DFT results

hydroxyl-terminated α-Al<sub>2</sub>O<sub>3</sub>(0001) at a bridging OH coverage of 15.3 nm⁻², O atom (in Cl2OV; bonded to V; accepting an H bond from O) of the adsorbed product of the step O-H* + VOCl3 → O-VOCl2* + HCl, adsorption density 0.73 nm⁻²; r²SCAN+rVV10 (remark: the product may have lower forms); O–V bond length: 1.58 angstrom; H···acceptor distance of the hydrogen bond accepted from O: 2.04 angstrom; vertical position with respect to the top non-H surface atom prior to adsorption: 2.2 angstrom